{"formula": "InGeTe3", "sg": "P21/m", "case": "(010) surface, 4.2 Å film", "xc": "r²SCAN", "avg. NN distance rNN [Å]": 2.662, "film thickness t from the outermost nuclear positions [Å]": 3.868, "separation of the closest pair of atoms [Å]": 2.614}
{"formula": "YLuO3", "sg": "R3c", "case": "(11-20) facet, 11.4 Å thick film", "xc": "HSE", "avg. NN distance rNN [Å]": 2.171, "film thickness t from the outermost nuclear positions [Å]": 10.02, "separation of the closest pair of atoms [Å]": 2.117}
{"formula": "MgAg3Zn3", "case": "film with its surfaces parallel to the (0001) planes, ~9 Å thick, indexed on the ordered crystal's axes, outermost Ag replaced by Hg", "xc": "GGA-PBEsol", "avg. NN distance rNN [Å]": 2.735, "thickness d from the bottommost to the topmost atom [Å]": 7.524, "nearest-neighbour distance from a substitution site to the rest of the slab [Å]": 2.781}
{"formula": "MnCo4", "sg": "I4/m", "case": "(110) facet, 11.6 Å thick film", "xc": "r²SCAN", "avg. NN distance rNN [Å]": 2.394, "film thickness t from the outermost nuclear positions [Å]": 10.61, "separation of the closest pair of atoms [Å]": 2.295}
{"formula": "YMnC2", "sg": "P6_3/mmc", "case": "(11-20) facet, 6.7 Å thick film", "xc": "GGA-PBEsol", "avg. NN distance rNN [Å]": 1.840, "film thickness t from the outermost nuclear positions [Å]": 5.115, "separation of the closest pair of atoms [Å]": 1.397}
{"formula": "RhAg8", "sg": "I4/mmm", "case": "(100) facet, 8.5 Å thick film", "xc": "r²SCAN", "avg. NN distance rNN [Å]": 2.786, "film thickness t from the outermost nuclear positions [Å]": 6.987, "separation of the closest pair of atoms [Å]": 2.746}
{"formula": "Y5Fe2", "sg": "C2/c", "case": "(100) facet, 7.7 Å thick film", "xc": "r²SCAN", "avg. NN distance rNN [Å]": 2.609, "film thickness t from the outermost nuclear positions [Å]": 6.542, "separation of the closest pair of atoms [Å]": 2.504}
{"formula": "CeTiGe", "sg": "I4/mmm", "case": "(100) surface, 4.0 Å film", "xc": "GGA-PBEsol", "avg. NN distance rNN [Å]": 2.699, "film thickness t from the outermost nuclear positions [Å]": 2.294, "separation of the closest pair of atoms [Å]": 2.562}
{"formula": "ZrIrPtZn", "sg": "I-4m2", "case": "(100) facet, 10.2 Å thick film", "xc": "r²SCAN", "avg. NN distance rNN [Å]": 2.711, "film thickness t from the outermost nuclear positions [Å]": 8.762, "separation of the closest pair of atoms [Å]": 2.641}
{"formula": "silver(I) selenide (Ag2Se)", "sg": "Pnma", "case": "(001) facet, 13.8 Å thick film", "xc": "GGA-PBEsol", "avg. NN distance rNN [Å]": 2.612, "film thickness t from the outermost nuclear positions [Å]": 11.63, "separation of the closest pair of atoms [Å]": 2.519}
{"formula": "La2SnSe5", "sg": "Pbam", "case": "(100) facet, 12.1 Å thick film", "xc": "r²SCAN", "avg. NN distance rNN [Å]": 2.817, "film thickness t from the outermost nuclear positions [Å]": 11.38, "separation of the closest pair of atoms [Å]": 2.614}
{"formula": "Co2PtNi", "sg": "I4/mmm", "case": "(100) facet, 3.6 Å thick film", "xc": "r²SCAN", "avg. NN distance rNN [Å]": 2.454, "film thickness t from the outermost nuclear positions [Å]": 1.851, "separation of the closest pair of atoms [Å]": 2.431}
{"formula": "Fe2Pd8Sb", "sg": "C2/m", "case": "(110) facet, 7.6 Å thick film", "xc": "r²SCAN", "avg. NN distance rNN [Å]": 2.579, "film thickness t from the outermost nuclear positions [Å]": 7.208, "separation of the closest pair of atoms [Å]": 2.507}
{"formula": "lithium superoxide (LiO2)", "sg": "Pa-3", "case": "(001) facet, 7.2 Å thick film", "xc": "r²SCAN", "avg. NN distance rNN [Å]": 1.544, "film thickness t from the outermost nuclear positions [Å]": 4.616}
{"formula": "Pd8AgZn2", "case": "film with its surfaces parallel to the (010) planes, ~10 Å thick, indexed on the ordered crystal's axes, outermost Pd replaced by Ni", "xc": "GGA-PBEsol", "avg. NN distance rNN [Å]": 2.513, "thickness d from the bottommost to the topmost atom [Å]": 9.774}
{"formula": "Hf4GeSi", "sg": "I422", "case": "(100) surface, 6.5 Å film", "xc": "r²SCAN", "avg. NN distance rNN [Å]": 2.686, "film thickness t from the outermost nuclear positions [Å]": 4.957, "separation of the closest pair of atoms [Å]": 2.616}
{"formula": "ScGeTe", "sg": "P4/nmm", "case": "(100) facet, 9.6 Å thick film", "xc": "r²SCAN", "avg. NN distance rNN [Å]": 2.803, "film thickness t from the outermost nuclear positions [Å]": 8.349, "separation of the closest pair of atoms [Å]": 2.530}
{"formula": "SrLaPd2As2", "sg": "P-3m1", "case": "(11-20) facet, 8.6 Å thick film", "xc": "r²SCAN", "avg. NN distance rNN [Å]": 2.682, "film thickness t from the outermost nuclear positions [Å]": 6.656, "separation of the closest pair of atoms [Å]": 2.460}
{"formula": "LaIrIn2", "sg": "Cmcm", "case": "(001) facet, 8.1 Å thick film", "xc": "r²SCAN", "avg. NN distance rNN [Å]": 2.799, "film thickness t from the outermost nuclear positions [Å]": 7.049, "separation of the closest pair of atoms [Å]": 2.755}
{"formula": "Mg3La3AuIn2", "sg": "P-62m", "case": "(10-10) facet, 6.6 Å thick film", "xc": "r²SCAN", "avg. NN distance rNN [Å]": 3.015, "film thickness t from the outermost nuclear positions [Å]": 5.203, "separation of the closest pair of atoms [Å]": 2.908}
{"formula": "NpSeO5", "sg": "P2_1/m", "case": "freestanding sheet, thickness of 2 layers", "xc": "rVV10", "remark": "doubtful: the cells may be in different spin or electronic states, so their differences needn't come from the stated change", "avg. NN distance rNN [Å]": 1.760, "thickness d from the bottommost to the topmost atom [Å]": 8.717}
{"formula": "Fr2TeS2", "sg": "Cmc2_1", "case": "(110) facet, 6.4 Å thick film", "xc": "HSE", "avg. NN distance rNN [Å]": 2.842, "film thickness t from the outermost nuclear positions [Å]": 6.256, "separation of the closest pair of atoms [Å]": 2.382}
{"formula": "CsCuSe", "sg": "Cmcm", "case": "(100) facet, 5.4 Å thick film", "xc": "HSE", "avg. NN distance rNN [Å]": 2.665, "film thickness t from the outermost nuclear positions [Å]": 3.994, "separation of the closest pair of atoms [Å]": 2.280}
{"formula": "Sr2Cu", "sg": "I4/mcm", "case": "(101) facet, 5.1 Å thick film", "xc": "r²SCAN", "avg. NN distance rNN [Å]": 2.832, "film thickness t from the outermost nuclear positions [Å]": 3.502, "separation of the closest pair of atoms [Å]": 2.434}